A neutral Cl-on-N antisite in Sr2N2Cl (C2/c) (30-atom cell) was studied in r2SCAN+D3(BJ)-ATM, where its density of electronic states g(E) within roughly 0.4 eV on either side of the Fermi level equals 0.277 states/eV per atom.
A neutral Ru vacancy (VRu) (site 2 of 2) in tetragonal Ti8Ru3Pd (No. 123) (48-atom cell) was studied in v2-sregTM, where its density of electronic states g(E) within roughly 0.4 eV on either side of the Fermi level equals 0.920 states/eV per atom.
A neutral Ni-on-Ti antisite (NiTi) in monoclinic TiNi3Si4 (No. 6) (32-atom cell) was studied in r²SCAN, where its density of electronic states g(E) within roughly 0.4 eV on either side of the Fermi level equals 0.474 states/eV per atom.
A substitutional Na impurity at the Sr site (NaSr) (13-fold site) in monoclinic Ba5Sr5Mg2 (No. 12) (1 in 15) was studied in HSE, where its density of electronic states g(E) within roughly 0.4 eV on either side of the Fermi level equals 1.150 states/eV per atom.
Within HISS, a neutral Ge vacancy (site 6 of 6) in Sn4Ge3 (P1) (28-atom cell) is found to have a density of electronic states g(E) within roughly 0.4 eV on either side of the Fermi level of 0.213 states/eV per atom.
A neutral O vacancy (VO) in orthorhombic Sc3InO2 (No. 59) (24-atom cell) was studied in GGA-PBEsol, where its density of electronic states g(E) within roughly 0.4 eV on either side of the Fermi level equals 0.508 states/eV per atom.
Sr3Mg4Y (P4/mmm) was studied in SCAN+rVV10, where its density of electronic states g(E) within roughly 0.4 eV on either side of the Fermi level equals 0.866 states/eV per atom.
SnSi5C4Ge2 (Pmm2) was studied in GFN1-xTB (tight binding), where its density of electronic states g(E) within roughly 0.4 eV on either side of the Fermi level equals 0.055 states/eV per atom.
Within HSE, orthorhombic Sr2Cu4ZnSi3 (No. 21) is found to have a density of electronic states g(E) within roughly 0.4 eV on either side of the Fermi level of 0.315 states/eV per atom.
A neutral Ru vacancy (site 1 of 3) in La2Ru3CoGa4 (P-4m2) (30-atom cell) was studied in r2SCAN+rVV10, where its density of electronic states g(E) within roughly 0.4 eV on either side of the Fermi level equals 0.671 states/eV per atom.
Within SOGGA11, Cr substituting for V (site 2 of 2) in V3Mo8 (C2/m) (1 in 9) is found to have a density of electronic states g(E) within roughly 0.4 eV on either side of the Fermi level of 0.606 states/eV per atom.
Within HSE, Hf substituting for Sr in SrZn4Ge3 (P4/mmm) (25% Hf) is found to have a density of electronic states g(E) within roughly 0.4 eV on either side of the Fermi level of 0.197 states/eV per atom.
In substituting for Al (next to 8 Al and 4 Cu) in CuAl7 (Cm) (1 in 42) was studied in r²SCAN, where its density of electronic states g(E) within roughly 0.4 eV on either side of the Fermi level equals 0.336 states/eV per atom.
Within r²SCAN, a substitutional Au impurity at the Ag site (AuAg) in tetragonal Pd2AgSe4 (No. 141) (1 in 4) is found to have a density of electronic states g(E) within roughly 0.4 eV on either side of the Fermi level of 0.469 states/eV per atom.
Within r2SCAN+D3(BJ), a substitutional Ta impurity at the vanadium site (Ta_V) in tetragonal MgV2Ga4 (No. 139) (1 in 8) (remark: doubtful: the cells may be in different spin or electronic states, so their differences needn't come from the stated change) is found to have a density of electronic states g(E) within roughly 0.4 eV on either side of the Fermi level of 0.262 states/eV per atom.
Within GGA-PBEsol, a substitutional O impurity at the N site (ON) (next to 2 Mg, 3 Nb and 1 Sc) in monoclinic MgScNb2N4 (No. 10) (1 in 16) (remark: doubtful: the cells may differ in a second way, such as a distortion that only some of them made, so their differences needn't come from the stated change) is found to have a density of electronic states g(E) within roughly 0.4 eV on either side of the Fermi level of 0.241 states/eV per atom.